| compound | system | functional | remark | result |
|---|---|---|---|---|
| the aqueous cleavage of the Ge-O bond of Ge(SiH3)3-OH (a cluster model of SiGe) by HF2⁻ | 3 further explicit waters, etchant at 1 mol/L, associative path | r2SCAN-D4/SMD//B3LYP-D4 | this method missed its lab check | ΔG‡ at 25 °C (maximum rise in G from the reactants or any prior minimum) 40.9 kJ mol⁻¹; log10 of the Eyring rate constant per bond (s⁻¹) at 25 °C and 1 M etchant 5.6 |
| F⁻/NH4⁺ etching of the Si-H bond of the SiH(GeH3)2-H cluster (model for SiGe) in water | microsolvated by 3 additional H2O, c(preassociated etchant) = 1 mol/L, associative path | PBE0-D3(BJ)/SMD//B3LYP-D4 | this method missed its lab check | ΔG‡ at 25 °C (maximum rise in G from the reactants or any prior minimum) 93.4 kJ mol⁻¹; log10 of the Eyring rate constant per bond (s⁻¹) at 25 °C and 1 M preassociated etchant -3.6 |
| HF-induced splitting of the Si–N bond in a water-solvated silicon nitride cluster (Si(OH)3-NH2) | 6 additional explicit water molecules, 1 M etchant, associative mechanism | PBE0-D3(BJ)/SMD//B3LYP-D4 | this method missed its lab check; ωB97M-V's Si-N barriers are far below those from measured etch rates | ΔG‡ at 25 °C (maximum rise in G from the reactants or any prior minimum) 36.1 kJ mol⁻¹; log10 of the Eyring rate constant per bond (s⁻¹) at 25 °C and 1 M etchant 6.5 |
| the aqueous oxidation of the Ge-Ge bond of GeH(GeH3)(OH)-GeH3 (a cluster model of germanium) by H2O2 with F⁻ | 3 further explicit waters, etchant at 1 mol/L, its parts already together, an alternative to the lowest path found, multistep oxidation | PBE0-D3(BJ)/SMD//B3LYP-D4 | this method missed its lab check; ωB97M-V's barriers for Ge and SiGe are far above those from measured etch rates | ΔG‡ at 25 °C (maximum rise in G from the reactants or any prior minimum) 134.0 kJ mol⁻¹ |
| the aqueous oxidation of the Si-Ge bond of Si(GeH3)2(OH)-GeH3 (a cluster model of SiGe) by H2SO5 | 3 further explicit waters, etchant at 1 mol/L, its parts already together, multistep oxidation | PBE0-D3(BJ)/SMD//B3LYP-D4 | this method missed its lab check; ωB97M-V's barriers for Ge and SiGe are far above those from measured etch rates | ΔG‡ at 25 °C (maximum rise in G from the reactants or any prior minimum) 81.1 kJ mol⁻¹; log10 of the Eyring rate constant per bond (s⁻¹) at 25 °C and 1 M preassociated etchant -1.4 |
| hydrolysis of the In–P bond in the InP cluster model In(OH)2(H2O)-PH2 by H2O in aqueous solution | hydrolysis in pure water, 4 additional explicit water molecules | r2SCAN-D4/SMD//B3LYP-D4 | this method missed its lab check; the metal has fewer neighbors than in many solids, so may react far more easily than its film; the metal may hold too few waters; ωB97M-V's barriers on metals are below measured ones | ΔG‡ at 25 °C (maximum rise in G from the reactants or any prior minimum) 84.0 kJ mol⁻¹; lg(k/s⁻¹) per bond from Eyring theory in pure H2O at 25 °C -1.9 |
| aqueous cleavage of the Si-O bond of SiF-O at a corner of the prism Si6O9, on the edge between its two triangles, whose other corners bear H (a cluster model of SiO2) by acid hydrolysis with H3O⁺ | 3 additional explicit water molecules, 1 M etchant, associative mechanism | LC-ωPBE-D3(BJ)/SMD//B3LYP-D4 | this method missed its lab check; a structure keeps a stray imaginary mode; probably too high, as the hydronium must stay beside the bond | ΔG‡ at 25 °C (maximum rise in G from the reactants or any prior minimum) 105.1 kJ mol⁻¹; log10 of the Eyring rate constant per bond (s⁻¹) at 25 °C and 1 M etchant -5.6 |
| the aqueous oxidation of the Si-Si bond of SiHF-Si on an edge of a ten-atom cage cut from silicon and capped with H, as on a (100) face (a cluster model of silicon) by H2O2 with HF | 3 further explicit waters, etchant at 1 mol/L, its parts already together, an alternative to the lowest path found, one-step oxidation | ωB97M-V/SMD//B3LYP-D4 | this method missed its lab check | ΔG‡ at 25 °C (maximum rise in G from the reactants or any prior minimum) 91.1 kJ mol⁻¹ |
| oxidation of the Si-Si linkage in SiH(SiH3)2-SiH3 (a molecular model of silicon) in aqueous media with H2O2 as the oxidant | with 2 extra explicit solvent waters and 1 molar etchant, an alternative (concerted oxidation) to the lowest-lying pathway found | ωB97M-V/SMD//B3LYP-D4 | this method missed its lab check | ΔG‡ at 25 °C (maximum rise in G from the reactants or any prior minimum) 135.8 kJ mol⁻¹ |
| OH⁻-mediated Si–N bond breaking with N(CH3)4⁺ participation in the SiCN model compound Si(CH3)(NH2)2-NHSiH3 in water | associative mechanism, not the lowest pathway located, 3 additional explicit waters, preformed etchant complex at 1 mol/L | ωB97M-V/SMD//B3LYP-D4 | this method missed its lab check; ωB97M-V's Si-N barriers are far below those from measured etch rates | ΔG‡ at 25 °C (maximum rise in G from the reactants or any prior minimum) 88.7 kJ mol⁻¹ |
| aqueous cleavage of the Si-O bond of Si(C(CH3)3)(CH3)2-OSiH3 (a cluster model of a silylated oxide or low-k film) by acid hydrolysis with H3O⁺ | direct reaction in 1 M etchant without forming an adduct, 3 extra explicit solvent waters | LC-ωPBE-D3(BJ)/SMD//B3LYP-D4 | this method missed its lab check; probably too high, as the hydronium must stay beside the bond | ΔG‡ at 25 °C (maximum rise in G from the reactants or any prior minimum) 114.7 kJ mol⁻¹; log10 of the Eyring rate constant per bond (s⁻¹) at 25 °C and 1 M etchant -7.3 |
| aqueous oxidation of the Si-P bond of Si(OH)3-PH2 (a cluster model of phosphorus-doped silicon) by H2O2 | 3 further explicit waters, etchant at 1 mol/L, a second alternative to the lowest path found, multistep oxidation | DLPNO-CCSD(T)/CBS//B3LYP-D4 plus ωB97M-V/SMD solvation | this method missed its lab check | ΔG‡ at 25 °C (maximum rise in G from the reactants or any prior minimum) 108.8 kJ mol⁻¹ |
| aqueous-phase silicon–nitrogen bond scission by two HF in silicon nitride modeled as the Si(NH2)(OH)2-NHSiH3 cluster | microsolvated by 3 additional H2O, c(preassociated etchant) = 1 mol/L, associative path | ωB97M-V/C-PCM//B3LYP-D4 | this method missed its lab check; probably overstates the barrier, as another protonated group would leave first; ωB97M-V's Si-N barriers are far below those from measured etch rates | ΔG‡ at 25 °C (maximum rise in G from the reactants or any prior minimum) 36.1 kJ mol⁻¹; log10 of the Eyring rate constant per bond (s⁻¹) at 25 °C and 1 M preassociated etchant 6.5 |
| Si–N bond scission by aqueous HF/H3PO4 in the SiN_x model cluster Si(NHSiH3)2(NH2)-NH2 | microsolvated by 3 additional H2O, c(preassociated etchant) = 1 mol/L, associative path | ωB97M-V/C-PCM//B3LYP-D4 | this method missed its lab check; ωB97M-V's Si-N barriers are far below those from measured etch rates | ΔG‡ at 25 °C (maximum rise in G from the reactants or any prior minimum) 33.0 kJ mol⁻¹; log10 of the Eyring rate constant per bond (s⁻¹) at 25 °C and 1 M preassociated etchant 7.0 |
| reaction of H3PO4 with GeH(SiH3)2–OH (model compound for SiGe) that cleaves the Ge–O linkage in aqueous solution | 3 additional explicit water molecules, 1 M etchant, associative mechanism | ωB97M-V/SMD//B3LYP-D4 | this method missed its lab check | ΔG‡ at 25 °C (maximum rise in G from the reactants or any prior minimum) 40.9 kJ mol⁻¹; log10 of the Eyring rate constant per bond (s⁻¹) at 25 °C and 1 M etchant 5.6; log k_2 (Eyring, per bond, k_2 in M⁻¹ s⁻¹, 25 °C, infinite dilution) 5.6 |
| hydrolysis of the Si–O bond in the SiGe cluster model Si(GeH3)3-OH by H2O in aqueous solution | pure water, 3 explicit water molecules added, via the associative pathway | ωB97M-V/C-PCM//B3LYP-D4 | this method missed its lab check | ΔG‡ at 25 °C (maximum rise in G from the reactants or any prior minimum) 87.8 kJ mol⁻¹; lg(k/s⁻¹) per bond from Eyring theory in pure H2O at 25 °C -2.6 |
| Ge(GeH3)2(OH)-H + HO2⁻ reaction (aqueous Ge–H oxidation, Ge cluster model) | etchant conc. 1 M, single-step oxidation, 3 added explicit H₂O | ωB97M-V/SMD//B3LYP-D4 | this method missed its lab check; probably too high, as this functional overestimates saddles with a long O-O bond; ωB97M-V's barriers for Ge and SiGe are far above those from measured etch rates | ΔG‡ at 25 °C (maximum rise in G from the reactants or any prior minimum) 116.3 kJ mol⁻¹; log10 of the Eyring rate constant per bond (s⁻¹) at 25 °C and 1 M etchant -7.6; log k_2 (Eyring, per bond, k_2 in M⁻¹ s⁻¹, 25 °C, infinite dilution) -7.6 |
| the aqueous cleavage of the Si-O bond of SiF3-OTi(OH)3 (a cluster model of a silicate of Ti) by OH⁻ | 3 further explicit waters, etchant at 1 mol/L, associative path | ωB97M-V/SMD//B3LYP-D4 | this method missed its lab check; the metal has fewer neighbors than in many solids, so may react far more easily than its film; the metal may hold too few waters; forms with a further bridge, which can be much lower, were left out | ΔG‡ at 25 °C (maximum rise in G from the reactants or any prior minimum) 51.2 kJ mol⁻¹; log10 of the Eyring rate constant per bond (s⁻¹) at 25 °C and 1 M etchant 3.8 |
| aqueous cleavage of the Si-Si bond of SiH2(NH2)-SiH3 (a cluster model of silicon-rich nitride) by F⁻ | 3 extra explicit H2O, [etchant] = 1 M, associative alternative to the lowest pathway found | r2SCAN-D4/SMD//B3LYP-D4 | this method missed its lab check; rough, as a constrained structure stands in for a saddle | ΔG‡ at 25 °C (maximum rise in G from the reactants or any prior minimum) 66.3 kJ mol⁻¹ |
| the aqueous cleavage of the Si-Si bond of Si(SiH3)F2-SiH3 (a cluster model of silicon) by F⁻ | 4 further explicit waters, etchant at 1 mol/L, associative path | ωB97M-V/SMD//B3LYP-D4 | this method missed its lab check | ΔG‡ at 25 °C (maximum rise in G from the reactants or any prior minimum) 61.5 kJ mol⁻¹; log10 of the Eyring rate constant per bond (s⁻¹) at 25 °C and 1 M etchant 2.0; log k_2 (Eyring, per bond, k_2 in M⁻¹ s⁻¹, 25 °C, infinite dilution) 4.6 |
| aqueous oxidation of the Si-C bond of Si(OSiH3)2(OH)-CH3 (a cluster model of a low-k organosilicate) by HO2⁻ | with 3 extra water molecules treated explicitly, 1 mol L⁻¹ etchant, oxidation via a multistep mechanism | PBE0-D3(BJ)/SMD//B3LYP-D4 | this method missed its lab check | ΔG‡ at 25 °C (maximum rise in G from the reactants or any prior minimum) 116.9 kJ mol⁻¹; log10 of the Eyring rate constant per bond (s⁻¹) at 25 °C and 1 M etchant -7.7 |
| the aqueous cleavage of the Si-Si bond of SiH2-SiH2 in the ring SiH2(SiH2)5 (a cluster model of amorphous silicon) by HF | 3 further explicit waters, etchant at 1 mol/L, associative path | ωB97M-V/SMD//B3LYP-D4 | this method missed its lab check | ΔG‡ at 25 °C (maximum rise in G from the reactants or any prior minimum) 99.9 kJ mol⁻¹; log10 of the Eyring rate constant per bond (s⁻¹) at 25 °C and 1 M etchant -4.7; log k_2 (Eyring, per bond, k_2 in M⁻¹ s⁻¹, 25 °C, infinite dilution) -4.7 |
| oxidation of the Si–Ge bond in the SiGe cluster model Si(GeH3)(OH)2-GeH3 by H2O2 in aqueous solution | 1 further explicit water, etchant at 1 mol/L, an alternative to the lowest path found, one-step oxidation | r2SCAN-D4/SMD//B3LYP-D4 | this method missed its lab check; ωB97M-V's barriers for Ge and SiGe are far above those from measured etch rates | ΔG‡ at 25 °C (maximum rise in G from the reactants or any prior minimum) 56.1 kJ mol⁻¹ |
| breaking of the Al-O bond in a cluster model of Al2O3, Al(OH)2(H2O)-OAl(OH)2(H2O), on reaction with H2PO4⁻ in the aqueous phase | 1 M etchant, 3 extra explicit solvent waters, competing path to the lowest found, bond from metal to incoming group forms first | PBE0-D3(BJ)/SMD//B3LYP-D4 | this method missed its lab check; the metal has fewer neighbors than in many solids, so may react far more easily than its film; the metal may hold too few waters; ωB97M-V's barriers on metals are below measured ones; forms with a further bridge, which can be much lower, were left out | ΔG‡ at 25 °C (maximum rise in G from the reactants or any prior minimum) 22.5 kJ mol⁻¹ |
| HF2⁻-mediated Si–Ge bond breaking with NH4⁺ participation in the SiGe model compound Si(GeH3)3-GeH3 in water | 1 M pre-complexed etchant, +3 explicit H2O, direct reaction, no adduct formed | r2SCAN-D4/SMD//B3LYP-D4 | this method missed its lab check; ωB97M-V's barriers for Ge and SiGe are far above those from measured etch rates | ΔG‡ at 25 °C (maximum rise in G from the reactants or any prior minimum) 114.4 kJ mol⁻¹; log10 of the Eyring rate constant per bond (s⁻¹) at 25 °C and 1 M preassociated etchant -7.2 |
| aqueous oxidation of the Ge-Si bond of Ge(OH)-Si at a corner of a ten-atom cage cut from silicon and capped with H, as on a (111) face, with Si elsewhere (a cluster model of SiGe) by H2O2 | alternative path (not the lowest found) via multi-step oxidation, 3 extra explicit waters, 1 M etchant | ωB97M-V/C-PCM//B3LYP-D4 | this method missed its lab check; ωB97M-V's barriers for Ge and SiGe are far above those from measured etch rates | ΔG‡ at 25 °C (maximum rise in G from the reactants or any prior minimum) 91.2 kJ mol⁻¹ |
| aqueous Ge-O scission with HF as the etching species (Ge(OH)3-OSiH3 cluster for SiGe oxide) | 2 additional explicit water molecules, 1 M etchant, associative mechanism | ωB97M-V/C-PCM//B3LYP-D4 | this method missed its lab check | ΔG‡ at 25 °C (maximum rise in G from the reactants or any prior minimum) 37.3 kJ mol⁻¹; log10 of the Eyring rate constant per bond (s⁻¹) at 25 °C and 1 M etchant 6.3 |
| aqueous Ge(SiH3)2(OH)-SiH3 + HF + H3O⁺ reaction (Ge–Si cleavage, SiGe cluster model) | 1 M pre-complexed etchant, +3 explicit H2O, direct reaction, no adduct formed | LC-ωPBE-D3(BJ)/SMD//B3LYP-D4 | this method missed its lab check; ωB97M-V's barriers for Ge and SiGe are far above those from measured etch rates | ΔG‡ at 25 °C (maximum rise in G from the reactants or any prior minimum) 177.2 kJ mol⁻¹; log10 of the Eyring rate constant per bond (s⁻¹) at 25 °C and 1 M preassociated etchant -18.3 |
| the aqueous cleavage of the Si-O bond of Si(OH)3-OSi(OSiH3)3 (a cluster model of SiO2) by H3PO4 | 3 further explicit waters, etchant at 1 mol/L, an alternative to the lowest path found, associative path | ωB97M-V/C-PCM//B3LYP-D4 | this method missed its lab check | ΔG‡ at 25 °C (maximum rise in G from the reactants or any prior minimum) 69.5 kJ mol⁻¹ |
| acetic-acid cleavage of the Si–N bond in Si(NHSiH3)2(OH)–NHSiH3 (Si3N4 cluster model) in aqueous solution | 3 extra explicit H2O, [etchant] = 1 M, associative alternative to the lowest pathway found | PBE0-D3(BJ)/SMD//B3LYP-D4 | this method missed its lab check; ωB97M-V's Si-N barriers are far below those from measured etch rates | ΔG‡ at 25 °C (maximum rise in G from the reactants or any prior minimum) 61.3 kJ mol⁻¹ |
| oxidation of the Si-Si bond of SiH-Si by H2O2 with NH3 in water, at a corner of a ten-atom silicon cage capped with H as on a (111) face (cluster model) | 3 extra waters included explicitly, relative to the preassociated etchant at 1 M, multistep oxidation path | r2SCAN-D4/SMD//B3LYP-D4 | this method missed its lab check | ΔG‡ at 25 °C (maximum rise in G from the reactants or any prior minimum) 57.2 kJ mol⁻¹; log10 of the Eyring rate constant per bond (s⁻¹) at 25 °C and 1 M preassociated etchant 2.8 |
| reaction of H3PO4 with SiF3–OSiH3 (model compound for SiO2) that cleaves the Si–O linkage in aqueous solution | 1 additional explicit water molecule(s), etchant 1 mol/L, associative pathway | LC-ωPBE-D3(BJ)/SMD//B3LYP-D4 | this method missed its lab check | ΔG‡ at 25 °C (maximum rise in G from the reactants or any prior minimum) 55.3 kJ mol⁻¹; log10 of the Eyring rate constant per bond (s⁻¹) at 25 °C and 1 M etchant 3.1 |